Simulation summary

With r2SCAN+rVV10, we obtain for the reaction CH3* + H* → CH4(g) (recombinative desorption) at two bonded surface atoms (Al-CH3 and As-H) on otherwise clean AlAs(110) (1.36 nm² cell) a C-H distance at the transition state (a bond that the reaction forms) of 1.62 Å, a Al-C distance at the transition state (a bond that the reaction breaks) of 2.06 Å, a As-H distance at the transition state (a bond that the reaction breaks) of 1.77 Å and a lower bound on the transition state's imaginary frequency of 924 cm-1.